First-principles data

WC gives Li2PdH4 (I4/mmm) a theoretical bandgap of 1.11 eV.
PBEsol gives tetragonal CaGa₂N₄Si (#121) a theoretical bandgap of 1.81 eV.
AM05 predicts that Cd7S2Se3Te2 (R3m) has a theoretical bandgap of 0.00 eV.
HSE06 predicts that hexagonal AgBaSi (#194) has a theoretical bandgap of 0.00 eV.
HSE06 predicts that orthorhombic CaMo₂O₄ (#63) has a theoretical bandgap of 0.00 eV.
DSH predicts that KTlS3 (Cmc21) (+1.12% shear strain between [001] and [010]) has a theoretical bandgap of 2.31 eV.
HISS gives tetragonal Ga₃SiSr (#107) (in the unit cell of SrAl₃Si) a theoretical bandgap of 0.00 eV.
HSE06 predicts that ZrCuAuZn (F-43m) has a theoretical bandgap of 0.00 eV.
HSE06 predicts that orthorhombic Al₅RhTi₂ (#65) has a theoretical bandgap of 0.00 eV.
rSCAN gives trigonal Cu₂Zn₃ (#164) (in the unit cell of Cu₂Al₃) a theoretical bandgap of 0.00 eV.
HSE06 predicts that ScZn2GaAl (Imm2) has a theoretical bandgap of 0.00 eV.
r2SCAN predicts that orthorhombic Ba₂CdSr₂Zn (#38) has a theoretical bandgap of 0.00 eV.
HISS predicts that trigonal Pt₂S₅SeZr (#156) has a theoretical bandgap of 1.06 eV.
r2SCAN+D3(BJ) predicts that CaCuAs (P63/mmc) (remark: doubtful: the gap is so narrow that the bands may be crossed or inverted) has a theoretical bandgap of 0.12 eV.
PBEsol+DMFT gives tetragonal Ba₂Co₂F₂OSe₂ (#139) a theoretical bandgap of 2.98 eV.
evGW0@r2SCAN predicts that monoclinic BaSe₄SrTi (#11) has a theoretical bandgap of 3.44 eV.
WC predicts that triclinic Ca₄Cd (#2) has a theoretical bandgap of 0.00 eV.
r2SCAN+SOC gives CuPt3 (P4/mmm) a theoretical bandgap of 0.00 eV.
PBEsol+D3(BJ) predicts that trigonal STeZn₂ (#156) has a theoretical bandgap of 0.38 eV. Experiment gives ZnS0.5Te0.5 (alloy) a band gap of 2.36 eV.
r2SCAN predicts that triclinic Ag₂AlInSe₆Zn₂ (#1) has a theoretical bandgap of 0.70 eV.
TPSS predicts that triclinic AgLiPbS₂Se₂Sn (#1) has a theoretical bandgap of 1.16 eV.
PBE0 gives CaZnHg4Se4Te2 (Cm) (at 4 GPa) a theoretical bandgap of 1.85 eV.
WC gives tetragonal Co₂Ge₂La (#139) (in the unit cell of LaAu₂Ge₂) a theoretical bandgap of 0.00 eV.
TPSS gives tetragonal P₃Y₂Zr (#139) a theoretical bandgap of 0.00 eV.
HSE12s gives orthorhombic In₃MgNi₂Sc₄ (#38) a theoretical bandgap of 0.00 eV.
r2SCAN gives tetragonal Be₂Mg₂SeTe₃ (#115) (in the unit cell of Be₂Mg₂STe₃) a theoretical bandgap of 2.44 eV.
HSE06 gives tetragonal yttrium vanadate (YVO₄) (#125) a theoretical bandgap of 3.74 eV. Experimentally, YVO4 (I41/amd) has an optical gap of 4.0 eV (absorption edge, approximate).
RS-DDH gives tetragonal CdNaRbSe₂ (#119) a theoretical bandgap of 2.29 eV.
HSE06 gives monoclinic Au₂Cs₃P₂Rb (#6) a theoretical bandgap of 1.36 eV.
LDA predicts that rhombohedral AgAl₃Zr₂ (#166) has a theoretical bandgap of 0.00 eV.
HSE06 gives trigonal IrLiO₂ (#164) a theoretical bandgap of 3.41 eV.
DD-RSH-CAM predicts that triclinic AsS₃ScSe (#1) has a theoretical bandgap of 2.27 eV.